{"formula": "pristine (001) facet of monoclinic-phase WO3", "case": "ordered monolayer of the phosphonic acid C12H24F3O3P (R-PO(OH)2 → RPO3H* + H*, R = 12,12,12-trifluorododecyl, H* on a surface anion), Γ = 1.84 molecules nm⁻², 1/cell", "xc": "r2SCAN+rVV10 on rev-vdW-DF2 geometries", "remark": "not checked against measurements; protons moved, so the layer isn't quite the equation's product", "average reaction energy per adsorbate (uncoated surface and gas as reference, negative = favourable) [eV]": -3.01}
{"formula": "pristine (110) facet of W", "case": "ordered monolayer of the alkyne C20H38 (R-C≡CH → RCC* + ½ H2, R = octadecyl), Γ = 3.54 molecules nm⁻², 1/cell", "xc": "rev-vdW-DF2", "remark": "not checked against measurements", "average reaction energy per adsorbate (uncoated surface and gas as reference, negative = favourable) [eV]": -5.30, "SAM formation energy per area vs the unfunctionalized surface and gas-phase precursor (favorable when negative) [eV/nm²]": -18.8, "work function Φ of the uncoated substrate [eV]": 5.06}
{"formula": "α-quartz SiO2(0001) with 9.7 geminal silanols per nm²", "case": "ordered monolayer of the aminosilane C15H35NSi (O-H* + R-SiMe2(NMe2) → O-SiMe2R* + HNMe2, R = undecyl), 3.25 molecules per nm², 2 per cell", "xc": "BEEF-vdW on rev-vdW-DF2 geometries", "remark": "not checked against measurements", "average reaction energy per adsorbate (uncoated surface and gas as reference, negative = favourable) [eV]": -0.52}
{"formula": "bare Ru(0001)", "case": "ordered monolayer of the thiol C4H10S (R-SH → RS* + ½ H2, R = butyl), 4.54 molecules per nm², 2 per cell", "xc": "BEEF-vdW on rev-vdW-DF2 geometries", "remark": "not checked against measurements", "average reaction energy per adsorbate (uncoated surface and gas as reference, negative = favourable) [eV]": -1.89, "work function Φ of the uncoated substrate [eV]": 5.23}
{"formula": "pristine (111) facet of Cu", "case": "ordered monolayer of the phosphonic acid C8H19O3P (R-PO(OH)2 → RPO3H* + ½ H2, R = octyl), Γ = 4.55 molecules nm⁻², 1/cell", "xc": "r2SCAN+rVV10 on rev-vdW-DF2 geometries", "remark": "not checked against measurements", "average reaction energy per adsorbate (uncoated surface and gas as reference, negative = favourable) [eV]": -2.19, "work function Φ of the uncoated substrate [eV]": 4.94}
{"formula": "pristine (001) facet of monoclinic-phase HfO2", "case": "ordered monolayer of the carboxylic acid C9H18O2 (R-COOH → RCOO* + H*, R = octyl, H* on a surface anion), Γ = 2.53 molecules nm⁻², 2/cell", "xc": "BEEF-vdW on rev-vdW-DF2 geometries", "remark": "not checked against measurements; includes a rearrangement of the surface", "average reaction energy per adsorbate (uncoated surface and gas as reference, negative = favourable) [eV]": -2.54}
{"formula": "OH-terminated α-Al2O3(0001) with a bridging OH density of 15.3 nm⁻²", "case": "ordered monolayer of the aminosilane C6H17NSi (O-H* + R-SiMe2(NMe2) → O-SiMe2R* + HNMe2, R = ethyl), Γ = 3.41 molecules nm⁻², 2/cell", "xc": "optB88-vdW on rev-vdW-DF2 geometries", "remark": "not checked against measurements", "average reaction energy per adsorbate (uncoated surface and gas as reference, negative = favourable) [eV]": 0.06}
{"formula": "β-Si3N4(0001) with 6.0 OH and 6.0 NH per nm²", "case": "ordered monolayer of the silanetriol C6H8O3Si (O-H* + R-Si(OH)3 → O-Si(OH)2R* + H2O, R = phenyl), 2 molecules per nm², 1 per cell", "xc": "r2SCAN+rVV10 on rev-vdW-DF2 geometries", "remark": "not checked against measurements; the silanes aren't cross-linked", "average reaction energy per adsorbate (uncoated surface and gas as reference, negative = favourable) [eV]": -1.00}
{"formula": "bare monoclinic ZrO2(-111)", "case": "ordered monolayer of the phosphonic acid C18H39O3P (R-PO(OH)2 → RPO3H* + H*, R = octadecyl, H* on a surface anion), 2.25 molecules per nm², 1 per cell", "xc": "rev-vdW-DF2", "remark": "not checked against measurements; protons moved, so the layer isn't quite the equation's product", "average reaction energy per adsorbate (uncoated surface and gas as reference, negative = favourable) [eV]": -4.70, "SAM formation energy per area vs the unfunctionalized surface and gas-phase precursor (favorable when negative) [eV/nm²]": -10.6}
{"formula": "pristine (0001) facet of Co", "case": "ordered monolayer of the phosphonic acid C11H23O3P (R-PO(OH)2 → RPO3H* + ½ H2, R = undec-10-enyl), Γ = 3.81 molecules nm⁻², 1/cell", "xc": "optB88-vdW on rev-vdW-DF2 geometries", "remark": "not checked against measurements", "average reaction energy per adsorbate (uncoated surface and gas as reference, negative = favourable) [eV]": -2.91}
{"formula": "bare Cu2O(111)", "case": "ordered monolayer of the carboxylic acid C5H10O2 (R-COOH → RCOO* + H*, R = butyl, H* on a surface anion), 4.84 molecules per nm², 3 per cell", "xc": "rev-vdW-DF2", "remark": "not checked against measurements; a non-stoichiometric surface may be more stable; not every molecule is bonded to the surface; protons moved, so the layer isn't quite the equation's product; includes a rearrangement of the surface", "average reaction energy per adsorbate (uncoated surface and gas as reference, negative = favourable) [eV]": -1.55, "SAM formation energy per area vs the unfunctionalized surface and gas-phase precursor (favorable when negative) [eV/nm²]": -7.5}
{"formula": "bare Mo(110)", "case": "ordered monolayer of the phosphonic acid C10H6F17O3P (R-PO(OH)2 → RPO3* + H2, R = 1H,1H,2H,2H-perfluorodecyl), 3.58 molecules per nm², 1 per cell", "xc": "optB88-vdW on rev-vdW-DF2 geometries", "remark": "not checked against measurements", "average reaction energy per adsorbate (uncoated surface and gas as reference, negative = favourable) [eV]": -4.55}
{"formula": "clean AlN(10-10)", "case": "ordered monolayer of the thiol C18H38S (R-SH → RS* + H*, R = octadecyl, H* on a surface anion), Γ = 2.59 molecules nm⁻², 2/cell", "xc": "BEEF-vdW on rev-vdW-DF2 geometries", "remark": "not checked against measurements", "average reaction energy per adsorbate (uncoated surface and gas as reference, negative = favourable) [eV]": -3.99}
{"formula": "H-terminated Si(111) (one H per surface Si atom)", "case": "ordered monolayer of the alkene C4H8 (Si-H* + R-CH=CH2 → Si-CH2CH2R*, R = ethyl), Γ = 3.13 molecules nm⁻², 2/cell", "xc": "BEEF-vdW on rev-vdW-DF2 geometries", "remark": "not checked against measurements", "average reaction energy per adsorbate (uncoated surface and gas as reference, negative = favourable) [eV]": -1.28}
{"formula": "clean (101) facet of anatase-phase TiO2", "case": "ordered monolayer of the amine C12H27N (R-NH2 → RNH2*, R = dodecyl), Γ = 5.17 molecules nm⁻², 2/cell", "xc": "BEEF-vdW on rev-vdW-DF2 geometries", "remark": "not checked against measurements", "average reaction energy per adsorbate (uncoated surface and gas as reference, negative = favourable) [eV]": -1.51}
{"formula": "pristine (111) facet of Au", "case": "ordered monolayer of the thiol C18H38S (R-SH → RS* + ½ H2, R = octadecyl), Γ = 4.58 molecules nm⁻², 1/cell", "xc": "BEEF-vdW on rev-vdW-DF2 geometries", "remark": "not checked against measurements; without the metal adatoms that real thiolates bind; without the herringbone reconstruction", "average reaction energy per adsorbate (uncoated surface and gas as reference, negative = favourable) [eV]": -1.28}